{"formula": "monoclinic HfO2", "sg": "P21/c", "case": "Tc on Hf's site, charge +2, spin 1/2, about C1 symmetry, nucleus: Tc with 7 O at 1.82 to 2.27 Å, part of the defect and with the most spin", "xc": "hybrid DFT (HSE06)", "remark": "transition-metal guests' couplings missed their lab check; the orbital term is left out, and may be large", "axial ⁹⁹Tc hyperfine coupling b (A∥ = a + 2b) [MHz]": 137}